First-principles data

At the HSE06 ΔSCF on r2SCAN+rVV10 geometries level, a surface Ti atom (bonded to 5 O, and to N of the adsorbate; 0.8 Å below the adsorbate-free surface's top heavy atom) beside intact adsorbed NF3 on bare, unpassivated (101) surface of the anatase polymorph of TiO2 (coverage = 0.86/nm2) (remark: its lab check passed, but had no case like this; at best metastable, as a reacted form is lower; less sure for a transition metal in a compound) shows a Ti 2p3/2 binding energy shift relative to the substrate peak of -0.13 eV.
According to RPBE ΔSCF on r2SCAN+rVV10 geometries, a surface Ti atom (bonded to H and 8 Si, and to Si of the adsorbate; level with the adsorbate-free surface's top heavy atom; one of 2 alike) beside intact adsorbed SiH3 on bare C54-TiSi2(001) (coverage 0.64 per nm²) (remark: its lab check passed, but had no case like this; the thin slab distorts; the surface is metastable, as it has a lower form) has a Ti 2p3/2 binding energy shift relative to the substrate peak of 0.51 eV.
According to PBEsol ΔSCF on r2SCAN+rVV10 geometries, a surface Ti atom (bonded to 5 N, and to N of the adsorbate; 0.1 Å below the adsorbate-free surface's top heavy atom) beside intact adsorbed SiH3(NMe2) on bare TiN(100) (coverage 0.86 per nm²) (remark: its lab check passed, but had no case like this) has a Ti 2p3/2 binding energy shift relative to the substrate peak of 0.01 eV.